Computed values

crystal  symmetry  case  method  remark  result  measured
Al8SbAs7  F-43m  Te_Sb defect, ordered alloy  r2SCAN with HSE06 band edges + a hydrogenic model with r2SCAN's band mass  this method missed its lab check  transition level above valence band (+1/0) 1.62 eV; transition level below conduction band (+1/0) 0.03 eV  -
Ru_N defect in a freestanding h-BN monolayer  -  -  dielectric-dependent range-separated hybrid r2SCAN  such values missed their lab check  transition level above valence band (+1/0) 2.10 eV; transition level relative to the vacuum level (+1/0) -5.75 eV; transition level above valence band (0/-1) 5.16 eV; transition level relative to the vacuum level (0/-1) -2.69 eV  -
monoclinic As2Se3  P21/c  Sc on As's site, on the 4e site with 3 Se neighbours at a mean 2.42 Å  DD-RSH-CAM  less sure for a partly filled d or f shell  transition level above valence band (+2/0) 0.33 eV; transition level below conduction band (+2/0) 1.83 eV; transition level above valence band (0/-1) 1.92 eV; transition level below conduction band (0/-1) 0.23 eV  -
Si2CN4  Aea2  Pd_Si defect  r2SCAN with HSE06 band edges  less sure for a partly filled d or f shell; a charge may not be stable; an unsure finite-size correction; the carriers may be the host's own; the host's gap may be too narrow  transition level above valence band (-3/-4) 5.77 eV; transition level below conduction band (-3/-4) 0.00 eV  -
diamond cubic Si  Fd-3m  Pd_Si defect  r2SCAN with HSE06 band edges  less sure for a partly filled d or f shell  transition level above valence band (+1/0) 0.48 eV; transition level below conduction band (+1/0) 0.66 eV  Si (Fd-3m): defect level above the valence band 0.33 eV (for Pd, donor, +/0), defect level above the valence band 0.32 eV (single crystal, for Pd, donor)
monoclinic HfO2  P21/c  interstitial W, net spin 1 μB at charge +1 and 0 μB at charge 0  DD-r2SCAN  the spin is unsure  transition level above valence band (+1/0) 5.05 eV; transition level below conduction band (+1/0) 1.53 eV  -
free-standing single layer of 1T-ZrS2 with one adsorbed platinum atom  -  -  dielectric-dependent range-separated hybrid r2SCAN  at one charge the adatom has sunk in, nearly as a split interstitial; such values missed their lab check  transition level above valence band (+2/0) 0.75 eV; transition level below conduction band (+2/0) 2.10 eV; transition level relative to the vacuum level (+2/0) -6.75 eV  -
Se-substitutional Sc in freestanding ML 2H-WSe2  -  -  rev-vdW-DF2  such values missed their lab check  transition level above valence band (+1/0) 0.10 eV; transition level below conduction band (+1/0) 1.50 eV; transition level relative to the vacuum level (+1/0) -5.21 eV; transition level above valence band (0/-1) 1.17 eV; transition level below conduction band (0/-1) 0.43 eV; transition level relative to the vacuum level (0/-1) -4.14 eV  -
monoclinic ZrO2  -  Ba_Zr defect, μ_tot(q = 0) = 0 μB, μ_tot(q = -1) = 1 μB  r2SCAN  one charge is never the lowest (negative U); this method missed its lab check  transition level above valence band (0/-1) 0.80 eV; transition level below conduction band (0/-1) 3.36 eV  -
ZrSiO4  I4_1/amd  Re_Zr defect  HSE06  spin-orbit coupling matters here, and is left out; less sure for a partly filled d or f shell; a charge may not be stable; the carriers may be the host's own; the host's gap may be too narrow  transition level above valence band (-2/-3) 6.30 eV; transition level below conduction band (-2/-3) 0.15 eV  -
cubic Y2O3  -  Ni_i defect  HSE06  a lower state may be missing; less sure for a partly filled d or f shell; the carriers may be the host's own; a charge may not be stable; the host's gap may be too narrow; this method missed its lab check  transition level above valence band (0/-1) 5.27 eV; transition level below conduction band (0/-1) 0.38 eV  -
4H-SiC  -  Mg_Si–Mg_Si pair, Si(k) and Si(k) sites, total magnetization 2 μ_B (q = -2) and 1 μ_B (q = -3)  HSE06  the spin is unsure; the pair isn't bound at some charges  transition level above valence band (-2/-3) 1.43 eV; transition level below conduction band (-2/-3) 1.71 eV  -
wurtzite AlN  P63mc  Ir on Al's site, net spin 2 μB at charge 0 and 3 μB at charge -1  r2SCAN  this method missed its lab check  transition level above valence band (0/-1) 2.67 eV; transition level below conduction band (0/-1) 2.23 eV  -
InAl3As4 (indium aluminum arsenide)  P-43m  La_In defect, ordered alloy  r2SCAN with HSE06 band edges + a polaron self-interaction correction  less sure for a partly filled d or f shell; may be too deep; a charge may not be stable  transition level above valence band (+1/0) 0.10 eV; transition level below conduction band (+1/0) 2.05 eV  -
C  Fd-3m  Sn on C's site next to interstitial H, in its lowest form at each charge  r2SCAN  the pair may not be bound  transition level above valence band (0/-1) 3.24 eV; pressure coefficient of the transition level's height above the valence band (0/-1) 3 meV/GPa; pressure coefficient of the transition level's depth below the conduction band (0/-1) 2 meV/GPa  -
diamond-cubic Ge  -  Ga_Ge–In_Ge pair, μ_tot(q = -1) = 1 μB, μ_tot(q = -2) = 0 μB  HSE06  the pair isn't bound at some charges  transition level above valence band (-1/-2) 0.42 eV; transition level below conduction band (-1/-2) 0.38 eV  -
wurtzite InN  P6_3mc  Nb_In defect  HSE06 + a hydrogenic model with r2SCAN's band mass  an unsure finite-size correction; less sure for a partly filled d or f shell; this method missed its lab check  transition level above valence band (+2/+1) 0.66 eV; transition level below conduction band (+2/+1) 0.02 eV; transition level above valence band (+1/0) 0.68 eV; transition level below conduction band (+1/0) 0.00 eV  -
rutile SnO2  -  Cr_Sn defect, minimum-energy configuration at every charge state  r2SCAN  not checked against measurements  transition level above valence band (0/-1) 1.28 eV; pressure coefficient of the transition level's height above the valence band (0/-1) 25 meV/GPa; pressure coefficient of the transition level's depth below the conduction band (0/-1) 28 meV/GPa  -
InGaZnO4 (indium gallium zinc oxide)  P2/m  Ga_Zn–Zn_Ga pair, ordered cation arrangement, net magnetization 1 μB (q = +1), 0 μB (q = 0), local-minimum rather than ground-state structure for q = +1  HISS  this method missed its lab check  transition level above valence band (+1/0) 0.66 eV; transition level below conduction band (+1/0) 3.38 eV  -
cristobalite-like GeSe2  I-42d  Li on Ge's site  r2SCAN+rVV10 with HSE06 band edges  a charge may not be stable  transition level above valence band (0/-1) 0.79 eV; transition level below conduction band (0/-1) 1.58 eV  -
Aurivillius-phase SrBi2Ta2O9  Cmc2_1  Sc_Ta defect  r2SCAN with HSE06 band edges  less sure for a partly filled d or f shell; the host's gap is unsure  transition level above valence band (0/-2) 0.92 eV; transition level below conduction band (0/-2) 2.85 eV  -
α-Al2O3  R-3c  C_O–Zn_Al pair, minimum-energy configuration at every charge state  DD-r2SCAN  its two charges lie on unlike sites or axes; not checked against measurements  transition level above valence band (+1/-1) 4.28 eV; pressure coefficient of the transition level's height above the valence band (+1/-1) 6 meV/GPa; pressure coefficient of the transition level's depth below the conduction band (+1/-1) 44 meV/GPa  -
interstitial In in amorphous Y2O3  -  lowest-energy site per supercell, averaged over supercells  r2SCAN+rVV10 on r2SCAN geometries  not checked against measurements; a learned potential made the glass  transition level above valence band (+3/+1) 2.12 eV; transition level above valence band (+1/0) 3.55 eV  -
interstitial Zn in amorphous Na2Si2O5  -  lowest-energy site per supercell, averaged over supercells  r2SCAN  not checked against measurements; a learned potential made the glass  transition level above valence band (+2/0) 2.76 eV  -